Calculated properties

Q: What does DFT-HSE06 give for the (11-20) surface of CsAgTeCl6 (space group P312) (10.4 Å film)?
A: The theoretical band gap is 2.86 eV.

Q: What does r2SCAN+D3(BJ) give for HfZr2TiTe8 (space group P2/m)?
A: The lattice constant a is 6.709 Å, the lattice constant b is 7.854 Å, the lattice constant c is 6.789 Å, the density is 6.636 g/cm³, the mean distance to the nearest neighbour is 2.833 Å and the β of the conventional cell is 90.00 °.

Q: What does DFT-PBEsol give for the (110) surface of La5As4Bi (space group I4/mmm) (9.3 Å film)?
A: The work function is 3.69 eV.

Task: estimate the PET-OMat-S (machine-learned potential) result for Zr₃PtPd₂Al₃ (space group P6̄2m, no. 189) (remark: doubtful: it relaxed to a cell whose proportions differ from the given one's by over 8%).
Answer: energy of formation -0.86 eV/atom

Task: estimate the DFT (LDA) result for a TiTa₂W₈(1 0 0) slab (space group C2/m, no. 12) (15.6 Å film).
Answer: work function 4.30 eV

Task: estimate the DFT-r2SCAN result for an ordered Sn₀.₂₅Ge₀.₇₅(112̄0) slab (space group R3̄, no. 148) (5.2 Å film).
Answer: work function 4.69 eV

Q: What does rVV10 give for a 2D form of ZnPS₃ (space group P1̄, no. 2) (2 layers)?
A: The cleavage energy is 0.33 J/m2.

Q: What does WC give for a neutral vacant Pt site (site 3 of 3) in Pt₅NiCu₆ (space group Immm, no. 71) (36-atom cell, from the pure elements) (remark: doubtful: it includes the strain energy of another functional's geometry)?
A: The defect formation energy is 2.10 eV.

Task: estimate the DFT-PBEsol result for a Ti substitutional on vanadium in Rb₂LiVF₆ (space group Fm3̄m, no. 225) (1 in 4) (remark: doubtful: the cell isn't fully relaxed).
Answer: density of states within about 0.4 eV of the Fermi level 0.427 states/eV per atom, spin polarisation near the Fermi level 92.71 %, net spin moment of the cell 7 μB and largest spin moment on one atom 1.634 μB

Q: What does DFT-HSE06 give for a Ca₂CuFeO₃Se(1 0 0) slab (space group P4/nmm, no. 129) (9.5 Å film) (remark: doubtful)?
A: The theoretical band gap is 0.39 eV.

Task: estimate the r2SCAN+D3(BJ)-ATM result for Na₂ZnPH (space group P2₁/m, no. 11) (remark: doubtful).
Answer: hole mass (harmonic mean over directions) 0.463 m_e

Task: estimate the DFT-PBEsol result for an Y₃ZnN(1 0 0) slab (space group Cmcm, no. 63) (7.0 Å film).
Answer: work function 2.61 eV

Task: estimate the DFT-r2SCAN result for a neutral Ga vacancy in Hf2GaN (space group R3m) (28-atom cell).
Answer: mean outward shift of the defect site's first shell of neighbours -0.011 Å and largest shift of a host atom 0.063 Å

Q: What does DFT-PBEsol give for Br substituting for F in LiSrCuF6 (space group P312) (1 in 18)?
A: The theoretical widest gap near the Fermi level is 4.713 eV and the theoretical gap between filled and empty levels is 0.418 eV.

Task: estimate the DFT-HSE06 result for the (11-20) surface of Cd3Hg2STe4 (space group R3m) (4.5 Å film).
Answer: mean distance to the nearest neighbour 2.672 Å, distance between the film's outermost nuclei 2.956 Å and shortest distance between two atoms 2.465 Å

Task: estimate the SevenNet-l3i5 (machine-learned potential) result for the (10-10) surface of CaMgCu (space group P-62m) (6.5 Å film).
Answer: surface energy 0.51 J/m2

Task: estimate the DFT-HSE06 result for a Si substitutional on Ga (site 5 of 6) in ordered In₀.₂₅Ga₀.₇₅P₀.₈₇₅As₀.₁₂₅ (space group R3m, no. 160) (1 in 18) (remark: doubtful: it includes the strain energy of another functional's geometry).
Answer: substitution energy 1.78 eV

Q: What does DFT (LDA) give for a neutral vacant Fe site (site 2 of 5) in Fe₇NiB₄ (space group Amm2, no. 38) (36-atom cell, from the pure elements) (remark: doubtful: it includes the strain energy of another functional's geometry)?
A: The defect formation energy is 2.93 eV.

Task: estimate the r2SCAN+D3(BJ)-ATM result for NaTaN₂ (space group I4̄2d, no. 122).
Answer: theoretical smallest direct gap 3.232 eV

Q: What does DFT-r2SCAN give for a LaYRuCu(1 1 0) slab (space group F4̄3m, no. 216) (12.2 Å film)?
A: The surface energy is 0.99 J/m2.

Q: What does DFT-r2SCAN give for a neutral Cu-on-Rh antisite defect in RhCu (space group I4₁/amd, no. 141) (32-atom cell, Cu-rich)?
A: The defect formation energy is 0.11 eV.

Task: estimate the HISS result for the (100) surface of ScAgGa (space group Immm) (6.7 Å film) (remark: doubtful: it includes the strain energy of another functional's geometry).
Answer: surface energy 1.49 J/m2

Q: What does HSE12s give for a HfPdSi(0 1 0) slab (space group P2₁/m, no. 11) (5.8 Å film)?
A: The density of states within about 0.2 eV of the Fermi level is 0.417 states/eV per atom.

Task: estimate the DD-r2SCANH result for Cs2CdNiF6 (space group Fm-3m) (remark: not the ground state).
Answer: theoretical widest gap near the Fermi level 7.982 eV, theoretical gap between filled and empty levels 7.982 eV and largest spin moment on one atom 1.851 μB

Q: What does r2SCAN+D3(BJ) give for a Bi substitutional on Te (site 5 of 7) in ordered Hf₀.₂₅Zr₀.₇₅Se₀.₂₅Te₁.₇₅ (space group Pm, no. 6) (1 in 14)?
A: The density of states within about 0.4 eV of the Fermi level is 0.274 states/eV per atom.

Task: estimate the sX-LDA result for the (010) surface of Ga2Al3AsSb4 (space group Cm) (8.6 Å film).
Answer: theoretical smallest direct gap 1.171 eV

Task: estimate the DFT-PBEsol result for an ordered In₀.₂Ga₀.₈Sb(1 0 0) slab (space group I4̄, no. 82) (14.7 Å film).
Answer: electron affinity 4.21 eV

Task: estimate the DFT (LDA) result for a MgV₄S₈(0 0 1) slab (space group F4̄3m, no. 216) (9.7 Å film).
Answer: work function 5.54 eV

Task: estimate the TM result for a thin film exposing the (101̄0) face of YNb₂B₆ (about 14 Å thick ({11-20} on the underlying hexagonal axes)).
Answer: density of states within about 0.2 eV of the Fermi level 0.231 states/eV per atom

Q: What does SOGGA give for ScCu₄Al (space group F4̄3m, no. 216)?
A: The density of states within about 0.4 eV of the Fermi level is 0.278 states/eV per atom.

Q: What does DFT-PBEsol give for La3Al3Si (space group Imm2)?
A: The elastic Debye temperature is 273.9 K.

Q: What does DFT-HSE06 give for Sr₂Pd₆Ga (space group C2/m, no. 12)?
A: The volume is 19.3 Å³/atom.